compound	case	theory	remark	result
the reaction cyclo[CH(O)CHCH2CH2CHCH]* + O* → cyclo[CH(O)CHCHCH2CHCH]* + OH* on Ir(100)	-	rev-vdW-DF2	not checked against measurements	reaction energy (each species adsorbed separately) -0.58 eV
the reaction MoO2Br2* + SiCl3* → MoO2Br* + SiBrCl3* on Si-terminated Mo5Si3(110)	-	RPBE//rev-vdW-DF2	this method puts whole depositions too far uphill	reaction energy (each species adsorbed separately) 0.26 eV
CH₂NH* → CH₂N* + H* on Si/Ti-terminated Ti₅Si₃(0001)	-	rev-vdW-DF2	not checked against measurements; the program warned about an electronic state	reaction energy (each species adsorbed separately) -1.58 eV
splitting of chemisorbed PH₂ into adsorbed PH and a hydrogen adatom on Al-terminated NiAl(100)	-	optB88-vdW//rev-vdW-DF2	not checked against measurements	reaction energy (each species adsorbed separately) -0.84 eV
the reaction SiClCH3* → SiCH3* + Cl* on Co/Si-terminated CoSi2(110)	-	rev-vdW-DF2	not checked against measurements	reaction energy (each species adsorbed separately) -0.39 eV
amorphous Al2SiO5	reaction Al-O + H2 → Al-H + H-O of one molecule with one Al-O bond, at one 1.76 Å bond picked as typical, with the attacked Al bonded to 4 O, and the leaving O to 3 Al at angles of 114° and 128° to the bond	r2SCAN on r2SCAN+rVV10 geometries	the same calculation in r2SCAN+rVV10 missed its lab check on reaction energies; a learned potential made the glass; the search is unsure in glasses with a metal; the attacked bond doesn't fully break	reaction energy (from the free gas and the empty glass, negative if favourable) 2.19 eV
loss of a C atom from CHCHCCHCHC* to the Rh(100) surface, leaving CHCHCCHCH* + C*	-	optB88-vdW//rev-vdW-DF2	not checked against measurements	reaction energy (each species adsorbed separately) -0.63 eV
the reaction cyclo[CCCHCHCH]* → CHCHCHCC* on Al/Cu-terminated η2-CuAl(001) (axes b < c < a)	-	r2SCAN+rVV10//rev-vdW-DF2	not checked against measurements; the surface itself rearranges	reaction energy (each species adsorbed separately) 1.42 eV
the reaction Ru(Me-amd)(CO)* → Ru(CO)* + Me-amd* on Ru(10-15) precovered with 11.8 O per nm²	1.35 nm² cell, Me-amd: N,N'-dimethylacetamidinate	optB88-vdW//rev-vdW-DF2	this method puts whole depositions too far uphill; the layer rearranges into a higher form than its reference, and a lower one may exist; the search may have missed a lower arrangement of the layer	reaction energy (each species adsorbed separately) -1.33 eV
HCl* dissociation to Cl* + H* on Cl-precovered (8.9 nm⁻²) Si-terminated Mo₃Si(110)	slab area 1.35 × 10⁻¹⁴ cm² per cell	RPBE//rev-vdW-DF2	not checked against measurements; the layer rearranges into a higher form than its reference, and a lower one may exist	reaction energy (each species adsorbed separately) 0.82 eV
the reaction HCl* → Cl* + H* on Al/Rh-terminated RhAl(110) precovered with 6.9 Cl per nm²	1.01 nm² cell	optB88-vdW//rev-vdW-DF2	not checked against measurements; an adsorbed state may be short-lived	reaction energy (each species adsorbed separately) -0.82 eV
α-cristobalite SiO₂(101) surface with a single-silanol density of 4.9 nm⁻²	reaction O-Co(C5H5)* + N2H4 → O-Co(NHNH2)* + CpH (co-reactant's ligand exchange; following O-H* + CoCp2 → O-Co(C5H5)* + CpH; the grafted Co is bonded to one O and one OH of the surface), slab model with a 1.63 nm² lateral cell	r2SCAN+rVV10	not checked against measurements; its electronic state is in doubt; other bonds change too; the reference surface isn't in its lowest form	reaction energy (from the separated reactants to the separated products) 0.25 eV; desorption energy of the gaseous product 1.01 eV
amorphous phase of GeSe	reaction Ge-Ge + CH3OH → Ge-OCH3 + H-Ge of one molecule with one Ge-Ge bond, at one representative 2.72 Å bond, attacked Ge coordinated to 2 Se and 1 Ge, leaving Ge coordinated to 2 Se and 2 Ge at 114°, 115° and 127° to that bond	r2SCAN+rVV10	this method missed its lab check on reaction energies; a learned potential made the glass; includes a lasting rearrangement of the glass	reaction energy (from the free gas and the empty glass, negative if favourable) 1.05 eV
reaction Zr(cyclo[CCHCHCHCH])Cl3* → ZrCl3* + cyclo[CCHCHCHCH]* on Al-terminated D023-ZrAl3(110)	-	optB88-vdW//rev-vdW-DF2	this method puts whole depositions too far uphill	reaction energy (each species adsorbed separately) 0.98 eV
amorphous phase of Ga₂O₃	reaction Ga-O + HBr → Ga-Br + H-O of one molecule with one Ga-O bond, one scissile bond of 1.96 Å selected for a low-lying transition state, with 5 O around the target Ga and 3 Ga around the leaving O, whose other bonds are at 95° and 106° to it	PBE0-D3(BJ) on r2SCAN+rVV10 geometries	the same calculation in r2SCAN+rVV10 missed its lab check on reaction energies; a learned potential made the glass; other bonds change too; the search is unsure in glasses with a metal; the molecule falls apart with no barrier; includes a lasting rearrangement of the glass	reaction energy (from the free gas and the empty glass, negative if favourable) -0.92 eV
the reaction SiH4* + Cl* → SiH3* + HCl* on Ni/Si-terminated NiSi(111) precovered with 6.9 Cl per nm²	1.16 nm² cell	RPBE//rev-vdW-DF2	not checked against measurements; the layer rearranges into a higher form than its reference, and a lower one may exist	reaction energy (each species adsorbed separately) 0.07 eV
monoclinic HfO₂(1̄11) bearing 2.3 terminal OH and 2.3 bridging OH per nm² (hydroxylated)	reaction O-H* + GeBr4 → O-GeBr3* + HBr (first ligand exchange), simulation box cross-sectional area: 1.31 nm2	r2SCAN+rVV10	not checked against measurements	reaction energy (from the separated reactants to the separated products, at the best site found) -0.62 eV
decomposition of adsorbed Hf(NH₃)Br₃ to adsorbed HfBr₃ and adsorbed NH₃ on Hf/N-terminated HfN(100)	-	optB88-vdW//rev-vdW-DF2	this method puts whole depositions too far uphill	reaction energy (each species adsorbed separately) 0.11 eV
bond cleavage in NH₃* to yield NH₂* and H* on Mo(110) with an acetylacetonate adlayer of 1.7 ligands nm⁻²	1.75 nm² cell, acac: acetylacetonate	RPBE//rev-vdW-DF2	not checked against measurements; the search may have missed a lower arrangement of the layer	reaction energy (each species adsorbed separately) -0.93 eV
a-Si₃N₄ with 4.3 NH₂/nm² and 4.3 NH/nm²	etch step (*N)SiF3 + HF(g) + HF(g) → *NH + HF(g) + SiF4(g) (HF breaking the last Si-N back bond, with a second HF as the proton's relay; once the site has reacted with 2 HF; the site also has a dative bond to *NH2), initial d(Si–F) = 1.61, 1.61 and 1.63 Å, d(Si–N) = 1.73 and 2.15 Å at the reacting Si, 1.73 Å bond cleaved, 1.16 nm² supercell	HSE06-D3(BJ)//r2SCAN+rVV10 with a ωB97M-V cluster correction	not checked against measurements; its edge-sharing tetrahedra may be unusually reactive; one patch of a glass that a learned potential made; one site of one small amorphous model; the surface is metastable, as it has a lower form	reaction energy (from the separated reactants to the separated products) -0.39 eV
surface reaction Si₃H₈_ad → SiH₃SiHSiH₃_ad + H_ad on Si-terminated NbSi₂(101̄2) in the presence of 9.1 coadsorbed Cl per nm²	slab area 1.53 × 10⁻¹⁴ cm² per cell	rev-vdW-DF2	not checked against measurements; the surface itself rearranges; an adsorbed state may be short-lived; it may split as it lands; the layer rearranges into a lower form than its reference; the layer rearranges into a higher form than its reference, and a lower one may exist; the layer has a lower arrangement that the search missed; the search may have missed a lower arrangement of the layer; may include a further rebuilding of the surface	reaction energy (each species adsorbed separately) 0.16 eV
amorphous phase of GeSe₂	reaction Ge-Se + HCl → Ge-Cl + H-Se of one molecule with one Ge-Se bond, 3-bond average, typical sites	r2SCAN on r2SCAN+rVV10 geometries	the same calculation in r2SCAN+rVV10 missed its lab check on reaction energies; a learned potential made the glass	reaction energy (from the free gas and the empty glass, negative if favourable) 0.62 eV
amorphous TiSi2O6	reaction Si-O + H2O → Si-OH + H-O of one molecule with one Si-O bond, at one 1.61 Å bond picked for a low transition state, with the attacked Si bonded to 4 O, and the leaving O to 1 Si and 2 Ti at angles of 111° and 138° to the bond	r2SCAN on r2SCAN+rVV10 geometries	the same calculation in r2SCAN+rVV10 missed its lab check on reaction energies; a learned potential made the glass; other bonds change too; the search is unsure in glasses with a metal; the attacked bond doesn't fully break; counted from a lower form of the glass	reaction energy (from the free gas and the empty glass, negative if favourable) -0.27 eV
reaction CuH* + H* → Cu* + H2* on Al/Cu-terminated θ-CuAl2(101)	-	rev-vdW-DF2	this method puts whole depositions too far uphill	reaction energy (each species adsorbed separately) 0.31 eV